Task: estimate the r2SCAN+rVV10 result for C4H10CuN12 (P21/c).
Answer: effective mass of electrons 17.00 m_0

Task: estimate the r2SCAN result for Tl2SrZnF6 (C2/m).
Answer: effective mass of electrons 0.49 m_0

Task: estimate the r2SCAN+rVV10 result for RbYbBr3 (Pnma).
Answer: effective mass of electrons 0.33 m_0

Q: What does r2SCAN+U give for CoF2 (Pbcn)?
A: The effective mass of electrons is 34.00 m_0.

Q: What does r2SCAN+rVV10 give for Rb2FeSe2 (Ibam)?
A: The effective mass of electrons is 6.70 m_0.

Task: estimate the r2SCAN+rVV10 result for Sr6Bi3Sb (P21/c).
Answer: effective mass of electrons 0.14 m_0

Q: What does r2SCAN+rVV10 give for CsTlTe2 (I4/mcm)?
A: The effective mass of electrons is 0.28 m_0.

Task: estimate the r2SCAN+rVV10 result for hexagonal GaTe (P63/mmc).
Answer: effective mass of electrons 0.27 m_0

Task: estimate the r2SCAN+rVV10 result for NaAgCaCl4 (Imma).
Answer: effective mass of electrons 0.44 m_0

Q: What does r2SCAN+rVV10 give for C12H14CaN8 (P21/c)?
A: The effective mass of electrons is 4.90 m_0.

Q: What does r2SCAN+rVV10 give for K2DyHoSe4 (P2/m)?
A: The effective mass of electrons is 0.52 m_0.

Task: estimate the r2SCAN result for La3SbN2 (Pmmn).
Answer: effective mass of electrons 0.23 m_0

Q: What does r2SCAN give for BaBiVO5 (P-1)?
A: The effective mass of electrons is 3.60 m_0.

Task: estimate the r2SCAN result for TiSn9O20 (C2/m).
Answer: effective mass of electrons 0.27 m_0

Q: What does r2SCAN+rVV10 give for C12H8Cl2N2 (P21/c)?
A: The effective mass of electrons is 8.80 m_0.

Q: What does r2SCAN give for Ac2HgO4 (C2/m)?
A: The effective mass of electrons is 0.95 m_0.